Calculated properties

The neutral boron interstitial (B(i)) in MgZr3N (#47) (30-atom cell, from the pure elements) was studied in rev-vdW-DF2 (remark: doubtful: it includes the strain energy of another functional's geometry), where its E_f equals -0.5 eV.

The (110) surface of HoOH (F-43m) (3.7 Å film) was studied in BEEF-vdW, where its max. atomic spin moment ms equals 3.811 Bohr magnetons.

The (10-10) surface of Ca4RhAu3 (R-3m) (5.7 Å film) was studied in MACE-MPA-0 (machine-learned potential), where its E_surf equals 0.6 J/m^2.

Within vdW-DF-C09, the (101) surface of Zr4Mn (I4/m) (8.9 Å film) (remark: doubtful: it includes the strain energy of another functional's geometry) is found to have an E_surf of 2.4 J/m^2.

Within DFT-HSE06, spinel nickel germanate is found to have an a-axis lattice constant of 8.230 angstrom. Experiment gives it a = 8.216 Å (spinel).

Neutral indium on the tellurium site (In(Te)) in Pd7InBi2Te2 (#139) (24-atom cell, from the pure elements) was studied in AM05 (remark: doubtful: it includes the strain energy of another functional's geometry), where its E_f equals 0.1 eV.

Within DFT-r2SCAN, a neutral Ge vacancy (site 2 of 6) in Ge2SiC (Pm) (24-atom cell) is found to have an avg. 1NN radial relaxation around the defect (+ outward, − inward) of -0.216 angstrom and a largest atomic shift in the host crystal of 0.349 angstrom.

Within r²SCAN+SOC, neutral palladium on the silver site (Pd(Ag)) (site 3 of 3) in Pd3Ag5 (#65) (32-atom cell, Ag-rich) (remark: doubtful: it includes the strain energy of another functional's geometry) is found to have an E_f of 0.2 eV.